Relaxed structures from a DFT study of randomly placed Rh atoms on Ru sites in RuAl (Pm-3m); 25.0 per 100 lattice sites, or 50% of the Ru sites

They can include metastable forms, forms that only their symmetry keeps from distorting, and reference structures, such as a clean host or a free molecule. Many lattices were held, and may come from another functional. Learned potentials proposed many of the starting structures, and made any amorphous part.

A periodic cell (106 Al, 53 Rh and 53 Ru atoms), relaxed in PBEsol with the lattice free:
212
Lattice="0.0006 -11.8893 5.9425 2.9825 -5.9428 -11.881 14.8871 2.9685 2.9653" pbc="T T T"
Al 4.469 -7.452 -10.377
Al 10.415 -4.46 -10.399
Ru 2.991 -11.896 -8.877
Ru 2.98 -8.922 -8.921
Ru 5.972 -8.927 -8.883
Rh 11.937 -5.958 -8.924
Ru 2.992 -5.931 -8.93
Rh 5.969 -5.945 -8.93
Ru 8.942 -5.937 -8.923
Al 4.463 -13.392 -7.426
Al 4.445 -10.39 -7.428
Al 7.465 -10.408 -7.416
Al 10.4 -10.428 -7.407
Al 4.449 -7.429 -7.429
Al 7.45 -7.43 -7.429
Al 10.405 -7.436 -7.434
Al 13.438 -7.44 -7.415
Al 7.431 -4.456 -7.423
Al 10.433 -4.463 -7.437
Al 13.415 -4.461 -7.418
Al 16.396 -4.463 -7.397
Al 4.467 -4.442 -7.412
Ru 5.946 -14.861 -5.955
Ru 11.918 -11.893 -5.971
Ru 8.933 -8.899 -5.954
Rh 11.911 -8.914 -5.957
Ru 5.972 -5.97 -5.959
Rh 11.904 -5.975 -5.961
Rh 8.953 -5.928 -5.955
Rh 8.94 -2.976 -5.951
Ru 11.917 -3.007 -5.979
Rh 2.978 -14.868 -5.943
Rh 2.987 -11.914 -5.904
Rh 5.929 -11.882 -5.925
Ru 8.906 -11.893 -5.923
Ru 2.987 -8.932 -5.939
Rh 5.963 -8.935 -5.928
Ru 14.886 -8.917 -5.926
Ru 2.967 -5.941 -5.939
Ru 14.883 -5.929 -5.95
Ru 2.956 -2.959 -5.916
Ru 5.971 -2.976 -5.917
Rh 14.898 -2.963 -5.949
Al 7.443 -16.325 -4.456
Al 7.444 -13.395 -4.47
Al 10.423 -13.359 -4.484
Al 13.417 -13.346 -4.47
Al 7.469 -10.393 -4.457
Al 10.408 -10.424 -4.475
Al 13.423 -10.433 -4.453
Al 16.364 -10.41 -4.459
Al 4.457 -7.421 -4.471
Al 10.395 -7.45 -4.452
Al 13.443 -7.441 -4.451
Al 16.37 -7.424 -4.451
Al 1.481 -4.462 -4.462
Al 4.475 -4.475 -4.491
Al 13.403 -4.457 -4.471
Al 16.403 -4.472 -4.464
Al 10.423 -4.439 -4.452
Al 10.436 -1.494 -4.472
Al 13.373 -1.49 -4.486
Al 16.408 -1.473 -4.469
Al 4.479 -16.319 -4.432
Al 4.482 -13.407 -4.44
Al 4.446 -10.378 -4.447
Al 7.458 -7.419 -4.442
Al 7.437 -4.473 -4.446
Rh 11.936 -14.884 -3
Rh 14.91 -14.874 -2.954
Ru 2.993 -14.832 -2.97
Ru 5.99 -14.849 -2.959
Rh 2.982 -11.881 -2.96
Rh 5.944 -11.866 -2.978
Rh 8.911 -11.914 -2.955
Ru 11.895 -11.903 -2.988
Ru 14.906 -11.917 -2.965
Ru 2.977 -8.906 -2.964
Rh 5.957 -8.924 -2.964
Ru 8.94 -8.942 -2.953
Rh 11.919 -8.927 -3.005
Rh 11.917 -5.965 -3.015
Rh 2.975 -5.929 -2.972
Ru 5.934 -5.946 -2.963
Ru 8.956 -5.938 -2.979
Ru 14.877 -5.922 -2.967
Rh 2.989 -2.969 -2.971
Ru 11.925 -2.977 -2.997
Rh 14.887 -2.953 -3.002
Ru 8.914 -2.941 -2.975
Rh 8.966 -14.849 -2.949
Ru 14.899 -8.927 -2.943
Rh 5.935 -2.965 -2.948
Al 4.479 -13.402 -1.459
Al 7.425 -13.366 -1.45
Al 10.444 -13.359 -1.465
Al 16.388 -13.351 -1.456
Al 13.394 -13.348 -1.478
Al 1.51 -10.373 -1.478
Al 4.448 -10.38 -1.47
Al 7.457 -10.406 -1.47
Al 10.43 -10.421 -1.482
Al 13.405 -10.436 -1.493
Al 16.36 -10.431 -1.473
Al 1.497 -7.415 -1.467
Al 4.443 -7.418 -1.483
Al 7.464 -7.408 -1.525
Al 10.427 -7.433 -1.508
Al 13.411 -7.433 -1.503
Al 16.375 -7.408 -1.498
Al 1.476 -4.473 -1.472
Al 4.446 -4.472 -1.474
Al 7.458 -4.473 -1.525
Al 16.388 -4.466 -1.508
Al 10.428 -4.447 -1.52
Al 13.393 -4.449 -1.5
Al 1.473 -1.505 -1.497
Al 4.445 -1.506 -1.47
Al 7.448 -1.499 -1.498
Al 10.436 -1.517 -1.496
Al 13.388 -1.511 -1.468
Rh 2.956 -11.886 0.012
Ru 5.93 -11.855 -0.001
Ru 8.926 -11.879 0.021
Ru 11.907 -11.894 0.005
Ru 14.888 -11.889 0.027
Ru 2.98 -8.915 0.023
Rh 5.978 -8.881 -0.022
Rh 8.929 -8.886 0.02
Ru 11.92 -8.917 -0.042
Rh 14.909 -8.905 0.023
Rh 14.885 -5.953 0.009
Ru 2.989 -5.941 0.016
Rh 5.976 -5.934 -0.008
Rh 8.935 -5.938 0.011
Ru 11.91 -5.946 -0.043
Ru 2.969 -2.958 -0.005
Rh 5.966 -2.982 0.001
Rh 8.903 -2.981 0.022
Ru 11.891 -2.986 -0.019
Ru 14.903 -3.001 -0.024
Rh 2.964 0.007 -0.016
Rh 5.947 -0.033 -0.012
Rh 8.915 -0.012 0
Ru 11.892 -0.011 -0.003
Ru 14.892 -0.025 -0.008
Al 13.41 1.48 1.436
Al 1.47 -13.388 1.496
Al 4.478 -13.387 1.455
Al 7.437 -13.367 1.471
Al 1.483 -10.387 1.486
Al 4.479 -10.38 1.469
Al 7.437 -10.403 1.48
Al 10.45 -10.394 1.464
Al 13.373 -10.402 1.459
Al 16.385 -10.431 1.486
Al 1.477 -7.415 1.479
Al 4.47 -7.422 1.487
Al 7.436 -7.418 1.507
Al 10.479 -7.43 1.478
Al 13.363 -7.432 1.466
Al 1.482 -4.466 1.493
Al 4.442 -4.463 1.49
Al 7.435 -4.478 1.502
Al 10.469 -4.465 1.482
Al 13.38 -4.439 1.472
Al 4.445 -1.502 1.494
Al 7.431 -1.486 1.497
Al 10.453 -1.508 1.473
Al 13.398 -1.521 1.453
Al 10.45 1.481 1.466
Ru 5.969 -8.931 2.95
Rh 14.894 -8.918 2.948
Rh 3.007 -11.89 2.969
Rh 5.944 -11.905 2.987
Rh 8.933 -11.86 2.997
Rh 11.907 -11.896 2.978
Rh 14.855 -11.887 2.969
Rh 2.989 -8.92 2.968
Rh 8.948 -8.908 2.971
Ru 11.924 -8.935 2.968
Rh 2.981 -5.958 3.007
Rh 14.879 -5.959 2.953
Ru 5.948 -5.934 2.957
Rh 8.947 -5.942 2.953
Ru 11.927 -5.94 2.962
Rh 5.967 -2.973 2.954
Rh 8.926 -2.977 2.97
Ru 11.9 -2.96 2.975
Ru 14.876 -2.974 2.968
Rh 11.918 0.014 2.967
Rh 14.862 0.006 2.959
Rh 14.885 2.968 2.963
Al 1.481 -10.39 4.442
Al 4.477 -10.371 4.466
Al 7.426 -10.384 4.453
Al 10.457 -10.391 4.465
Al 13.396 -10.398 4.489
Al 4.494 -7.45 4.47
Al 7.413 -7.422 4.463
Al 10.461 -7.424 4.456
Al 13.392 -7.441 4.467
Al 10.455 -4.468 4.464
Al 13.395 -4.441 4.462
Al 13.402 -1.51 4.482
Rh 8.939 -8.936 5.934
Ru 14.918 -8.917 5.931
Ru 11.924 -5.944 5.934
Ru 14.896 -5.941 5.929
Ru 5.973 -8.944 5.962
Ru 11.908 -8.915 5.961
Al 13.406 -7.427 7.396

A periodic cell (106 Al, 53 Rh and 53 Ru atoms), relaxed in PBEsol with the lattice free:
212
Lattice="-2.9795 5.9462 -11.8884 2.9759 -11.8933 -5.9437 -14.8752 -2.9701 -0.0041" pbc="T T T"
Al -7.427 -7.438 -16.359
Al -7.45 -4.476 -16.356
Al -1.493 -4.464 -16.351
Al -13.382 -7.431 -16.32
Al -10.42 -7.441 -16.345
Al -4.488 -7.432 -16.35
Al -4.469 -4.482 -16.344
Ru -11.9 -8.912 -14.851
Rh -8.927 -8.926 -14.879
Ru -14.89 -5.957 -14.881
Rh -8.933 -5.962 -14.861
Rh -2.968 -5.955 -14.87
Rh -0.011 -5.967 -14.88
Rh -11.887 -5.945 -14.872
Ru -5.964 -5.932 -14.861
Rh -14.858 -2.989 -14.858
Rh -8.908 -2.991 -14.852
Rh -5.949 -2.967 -14.868
Rh -2.991 -2.979 -14.867
Ru -11.881 -2.985 -14.842
Al -13.39 -10.412 -13.369
Al -10.41 -10.412 -13.374
Al -13.402 -7.419 -13.367
Al -10.411 -7.436 -13.358
Al -7.424 -7.448 -13.362
Al -4.491 -7.435 -13.38
Al -13.396 -4.475 -13.365
Al -10.404 -4.462 -13.351
Al -7.447 -4.468 -13.367
Al -4.47 -4.475 -13.386
Al -1.478 -4.46 -13.355
Al -16.357 -1.509 -13.38
Al -13.386 -1.489 -13.383
Al -10.414 -1.478 -13.364
Al -7.454 -1.451 -13.367
Al -1.476 -1.473 -13.359
Al -4.471 -1.43 -13.378
Al -4.468 1.444 -13.374
Al -7.469 1.464 -13.378
Al -1.478 -7.427 -13.346
Rh -11.9 -8.927 -11.882
Ru -8.936 -8.919 -11.901
Ru -5.93 -8.918 -11.877
Rh -2.978 -8.924 -11.89
Ru -0.01 -8.928 -11.886
Ru -14.898 -5.935 -11.879
Ru -11.898 -5.95 -11.908
Ru -8.912 -5.949 -11.893
Rh -5.952 -5.926 -11.88
Ru -2.996 -5.945 -11.922
Ru 0.012 -5.944 -11.893
Ru -14.854 -2.953 -11.877
Rh -11.901 -2.968 -11.878
Ru -8.917 -2.965 -11.889
Rh -5.941 -2.972 -11.903
Rh -3.009 -2.96 -11.911
Rh -14.898 0.018 -11.892
Ru -11.933 0.013 -11.897
Ru -8.949 0.011 -11.885
Ru -5.964 0.009 -11.881
Ru -2.962 0.015 -11.871
Rh -17.829 2.965 -11.896
Rh -14.89 2.983 -11.89
Rh -11.926 2.964 -11.888
Ru -8.928 2.991 -11.902
Rh -5.945 2.977 -11.894
Rh -2.979 2.991 -11.89
Al -13.403 -10.411 -10.422
Al -10.384 -10.407 -10.393
Al -7.445 -10.381 -10.384
Al -4.479 -10.396 -10.378
Al -7.45 -7.451 -10.416
Al -13.393 -7.401 -10.426
Al -10.404 -7.413 -10.412
Al -4.461 -7.419 -10.403
Al -1.492 -7.403 -10.427
Al -13.387 -4.484 -10.42
Al -10.411 -4.478 -10.429
Al -4.438 -4.459 -10.403
Al -1.507 -4.463 -10.423
Al -7.464 -4.449 -10.426
Al -16.344 -1.494 -10.404
Al -13.395 -1.467 -10.409
Al -10.414 -1.474 -10.441
Al -7.451 -1.457 -10.421
Al -4.466 -1.451 -10.405
Al -1.484 -1.485 -10.416
Al -16.335 1.483 -10.38
Al -13.409 1.478 -10.39
Al -10.405 1.494 -10.425
Al -7.462 1.481 -10.411
Al -4.477 1.458 -10.412
Al -4.475 4.466 -10.418
Rh -5.966 -2.966 -8.953
Ru -11.928 -11.89 -8.924
Ru -8.924 -11.88 -8.907
Ru -5.949 -11.891 -8.934
Rh -11.917 -8.915 -8.943
Ru -8.936 -8.885 -8.915
Ru -5.936 -8.885 -8.917
Rh -2.953 -8.908 -8.909
Rh -0.019 -8.909 -8.9
Ru -11.899 -5.936 -8.921
Rh -8.914 -5.92 -8.894
Rh -5.98 -5.913 -8.937
Ru -2.983 -5.947 -8.931
Rh 0.012 -5.937 -8.925
Rh -14.857 -2.991 -8.903
Rh -11.895 -2.959 -8.936
Rh -8.941 -2.966 -8.922
Rh -0.011 -2.978 -8.884
Ru -2.979 -2.945 -8.917
Ru -14.88 -0.025 -8.904
Rh -11.886 -0.002 -8.922
Rh -8.948 -0.018 -8.894
Ru -5.966 0.011 -8.893
Rh -2.961 0.016 -8.905
Ru -8.931 2.963 -8.925
Rh -5.933 2.982 -8.918
Rh -2.99 2.969 -8.935
Al -10.406 -13.361 -7.47
Al -10.403 -10.397 -7.454
Al -13.375 -10.4 -7.431
Al -7.419 -10.388 -7.446
Al -4.492 -10.415 -7.447
Al -1.488 -10.421 -7.43
Al 1.49 -10.403 -7.43
Al -7.429 -7.461 -7.412
Al -13.36 -7.431 -7.418
Al -10.425 -7.439 -7.42
Al -4.473 -7.411 -7.432
Al -1.499 -7.39 -7.427
Al -13.363 -4.471 -7.404
Al -10.437 -4.461 -7.406
Al -4.457 -4.463 -7.437
Al -1.517 -4.479 -7.429
Al -7.437 -4.432 -7.41
Al -13.381 -1.482 -7.407
Al -10.423 -1.496 -7.397
Al -7.438 -1.494 -7.419
Al -4.466 -1.477 -7.431
Al -1.496 -1.479 -7.405
Al -10.408 1.512 -7.41
Al -7.459 1.5 -7.436
Al -4.458 1.474 -7.415
Al -1.486 1.479 -7.396
Rh -2.978 -11.873 -5.951
Ru -11.888 -8.952 -5.955
Ru -5.974 -5.937 -5.965
Ru 0.01 -5.949 -5.966
Ru -11.905 -2.969 -5.952
Ru -8.923 -2.972 -5.95
Ru -5.928 -2.954 -5.972
Ru -11.89 0.011 -5.954
Rh -11.891 -11.92 -5.948
Rh -8.93 -11.911 -5.939
Ru -5.961 -11.919 -5.937
Ru 0.008 -11.893 -5.95
Ru -8.921 -8.934 -5.944
Ru -5.913 -8.925 -5.935
Rh -2.952 -8.925 -5.944
Rh -0.006 -8.923 -5.943
Ru -11.897 -5.966 -5.931
Rh -8.928 -5.946 -5.946
Ru -2.993 -5.948 -5.949
Ru -14.871 -2.979 -5.936
Rh -2.968 -2.98 -5.923
Rh -0.014 -2.983 -5.929
Rh -14.869 0.01 -5.938
Rh -8.921 0.002 -5.945
Rh -5.974 0.021 -5.937
Ru -2.994 -0.017 -5.932
Al -10.4 -10.4 -4.451
Al -7.424 -10.395 -4.477
Al -13.371 -7.459 -4.472
Al -10.409 -7.459 -4.466
Al -7.428 -7.458 -4.479
Al -4.477 -7.405 -4.471
Al -1.49 -7.385 -4.459
Al 1.494 -7.422 -4.463
Al -13.358 -4.46 -4.468
Al -10.435 -4.45 -4.461
Al -4.492 -4.481 -4.465
Al -1.49 -4.51 -4.461
Al -7.418 -4.436 -4.466
Al -13.365 -1.477 -4.456
Al -4.483 -1.48 -4.458
Al -1.49 -1.475 -4.472
Al -4.459 1.486 -4.466
Al -1.493 1.486 -4.475
Al -10.425 -1.496 -4.444
Al -7.435 -1.508 -4.439
Ru -11.911 -5.973 -2.967
Rh -8.929 -5.96 -2.993
Ru -5.977 -5.967 -2.987
Ru -2.991 -5.938 -2.974
Ru 0.022 -5.95 -2.973
Rh -14.889 -2.984 -2.965
Ru -11.912 -2.976 -2.958
Ru -8.928 -2.994 -2.972
Ru -5.927 -2.974 -2.98
Rh -2.952 -2.964 -2.971
Rh -0.016 -2.973 -2.969
Ru -5.938 0.023 -2.976
Rh -2.964 0.003 -2.968
Al -13.371 -4.468 -1.516
Al -10.419 -4.467 -1.517
Al -7.425 -4.456 -1.501
Al -10.401 -1.479 -1.527
Al -7.442 -1.488 -1.517
Al -4.48 -1.48 -1.492
Al -1.494 -1.481 -1.483

A periodic cell (106 Al, 53 Rh and 53 Ru atoms), relaxed in PBEsol with the lattice free:
212
Lattice="0.0031 -5.9424 11.8859 -8.929 8.9146 5.9412 -11.9004 -8.9086 -2.9721" pbc="T T T"
Al -13.381 -7.382 -1.47
Al -10.439 -7.399 -1.48
Rh -11.91 -8.903 -0.017
Ru -14.905 -5.934 -0.005
Ru -11.889 -5.922 0.023
Rh -8.921 -5.948 -0.013
Ru -8.935 -2.966 0.006
Rh -5.953 -2.973 -0.008
Rh -0.008 -0.006 0.011
Al -13.385 -7.393 1.474
Al -10.422 -7.412 1.5
Al -16.373 -4.456 1.496
Al -13.402 -4.467 1.471
Al -7.433 -4.46 1.487
Al -4.474 -4.457 1.495
Al -10.403 -4.449 1.479
Al -10.411 -1.486 1.487
Al -7.43 -1.495 1.471
Al -4.472 -1.492 1.48
Al -1.482 -1.521 1.488
Al -13.397 -1.446 1.494
Al -4.47 1.489 1.486
Ru -11.924 -8.883 2.947
Rh -8.908 -0.001 2.95
Ru -8.934 -8.912 2.96
Rh -14.872 -5.925 2.982
Rh -11.917 -5.905 2.99
Ru -8.957 -5.917 2.977
Ru -5.954 -5.924 2.957
Rh -14.853 -2.971 2.98
Rh -11.911 -2.973 2.965
Ru -17.826 -2.949 2.963
Rh -8.934 -2.949 2.972
Ru -5.96 -2.945 2.981
Rh -2.992 -2.948 2.987
Rh -17.878 0.031 2.995
Ru -14.892 0 2.989
Ru -11.88 -0.004 2.956
Rh -5.945 0.012 2.971
Rh -2.971 -0.002 2.98
Ru -8.927 2.973 2.969
Rh -5.965 2.986 2.95
Al -13.358 -10.401 4.447
Al -10.436 -10.382 4.437
Al -10.417 -7.445 4.435
Al -7.432 -7.418 4.416
Al -13.375 -7.426 4.464
Al -7.433 -4.469 4.456
Al -4.469 -4.476 4.462
Al -16.386 -4.446 4.471
Al -13.388 -4.448 4.492
Al -10.407 -4.434 4.477
Al -19.34 -1.519 4.457
Al -16.379 -1.487 4.459
Al -13.371 -1.455 4.469
Al -10.421 -1.477 4.488
Al -7.439 -1.487 4.483
Al -4.475 -1.491 4.477
Al -1.472 -1.509 4.478
Al -16.352 1.49 4.456
Al -13.384 1.466 4.452
Al -10.416 1.476 4.455
Al -7.436 1.494 4.469
Al -4.477 1.506 4.466
Al -13.375 4.467 4.459
Al -10.419 4.477 4.457
Al -7.441 4.465 4.476
Ru -11.889 -11.892 5.938
Rh -14.865 -8.912 5.928
Ru -11.892 -8.903 5.931
Rh -8.909 -8.917 5.936
Rh -8.943 -5.972 5.949
Ru -5.971 -5.966 5.947
Ru -14.873 -5.946 5.936
Rh -11.883 -5.944 5.938
Ru -11.915 -2.97 5.943
Ru -8.914 -2.989 5.94
Rh -17.873 0.024 5.932
Ru -11.913 0.026 5.948
Ru -8.928 0.013 5.92
Ru -5.942 -0.001 5.929
Rh -2.971 0.02 5.931
Ru -14.871 2.97 5.905
Rh -11.897 2.983 5.932
Rh -8.936 2.978 5.938
Ru -5.955 2.979 5.94
Ru -8.929 5.95 5.927
Rh -14.879 -2.955 5.957
Rh -5.947 -2.985 5.958
Ru -2.987 -2.957 5.957
Ru -17.843 -2.949 5.972
Rh -14.906 -0.003 5.952
Ru -11.92 5.947 5.958
Al -13.353 -10.386 7.432
Al -10.44 -10.385 7.438
Al -10.426 -7.46 7.449
Al -16.376 -7.437 7.435
Al -13.371 -7.439 7.435
Al -7.43 -7.429 7.444
Al -4.439 -7.394 7.44
Al -16.374 -4.468 7.416
Al -13.373 -4.466 7.413
Al -7.434 -4.469 7.431
Al -4.454 -4.494 7.427
Al -1.485 -4.461 7.418
Al -10.409 -4.435 7.426
Al -19.355 -1.485 7.445
Al -16.38 -1.465 7.444
Al -13.369 -1.46 7.428
Al -10.402 -1.474 7.417
Al -7.454 -1.469 7.421
Al -4.469 -1.473 7.416
Al -13.397 1.497 7.446
Al -10.408 1.475 7.436
Al -7.439 1.471 7.42
Al -4.482 1.488 7.426
Al -10.405 4.481 7.432
Al -7.431 4.486 7.425
Al -16.361 1.507 7.457
Ru -11.894 -11.901 8.918
Rh -8.904 -11.898 8.903
Ru -14.874 -8.916 8.915
Ru -11.904 -8.913 8.933
Ru -8.894 -8.931 8.899
Rh -5.927 -8.934 8.904
Rh -8.934 -5.952 8.909
Ru -5.957 -5.951 8.92
Ru -17.848 -5.927 8.899
Rh -14.867 -5.93 8.895
Ru -11.889 -5.928 8.904
Ru -2.947 -5.925 8.942
Ru -20.819 -2.975 8.916
Rh -17.831 -2.974 8.936
Rh -14.875 -2.986 8.914
Rh -11.913 -2.967 8.913
Ru -8.912 -2.986 8.921
Rh -5.935 -2.97 8.917
Rh -2.987 -2.952 8.927
Ru -14.87 -0.019 8.919
Ru -11.9 0.01 8.919
Ru -8.925 0.004 8.913
Ru -5.938 -0.005 8.905
Ru -11.886 2.992 8.895
Ru -8.918 2.979 8.899
Rh -5.952 2.971 8.911
Ru -8.929 5.953 8.918
Al -13.381 -10.407 10.393
Al -10.419 -10.386 10.389
Al -7.438 -10.39 10.407
Al -10.409 -7.455 10.373
Al -16.374 -7.413 10.381
Al -13.385 -7.422 10.376
Al -7.431 -7.438 10.393
Al -4.444 -7.417 10.397
Al -19.348 -4.47 10.396
Al -16.371 -4.492 10.407
Al -13.375 -4.473 10.399
Al -7.427 -4.473 10.384
Al -4.467 -4.489 10.389
Al -10.416 -4.447 10.379
Al -1.47 -4.443 10.393
Al -16.369 -1.46 10.377
Al -13.373 -1.473 10.387
Al -10.409 -1.479 10.383
Al -7.449 -1.459 10.39
Al -4.47 -1.452 10.403
Al -13.392 1.519 10.372
Al -10.407 1.503 10.384
Al -7.445 1.472 10.404
Al -10.407 4.456 10.409
Al -7.453 4.455 10.4
Rh -14.876 -8.904 11.901
Rh -11.917 -8.897 11.913
Rh -11.872 -5.953 11.869
Ru -17.869 -5.942 11.9
Ru -14.861 -5.947 11.866
Rh -8.93 -5.943 11.877
Ru -5.949 -5.94 11.901
Rh -2.953 -5.924 11.921
Rh -17.836 -2.956 11.887
Rh -14.881 -2.957 11.867
Ru -11.904 -2.976 11.879
Rh -8.921 -2.992 11.88
Rh -5.95 -2.977 11.873
Rh -2.992 -2.98 11.867
Rh -14.874 -0.008 11.892
Rh -11.915 -0.001 11.879
Ru -8.951 -0.008 11.892
Ru -5.962 -0.016 11.897
Ru -11.902 2.971 11.875
Ru -8.926 2.96 11.888
Al -7.429 1.49 13.345
Al -16.364 -7.399 13.375
Al -16.351 -4.489 13.352
Al -13.384 -4.485 13.363
Al -7.436 -4.454 13.364
Al -19.351 -4.447 13.36
Al -10.416 -4.449 13.373
Al -16.364 -1.476 13.368
Al -13.363 -1.485 13.362
Al -10.417 -1.487 13.368
Al -7.453 -1.478 13.355
Al -4.457 -1.471 13.359
Al -10.431 1.497 13.366
Rh -14.874 -2.965 14.826
Ru -11.897 -0.008 14.846
Rh -11.907 -2.977 14.855
Rh -8.913 0.004 14.85
Rh -5.947 -0.004 14.861
Rh -8.923 2.948 14.877
Al -10.432 1.464 16.348
Al -7.428 1.475 16.36
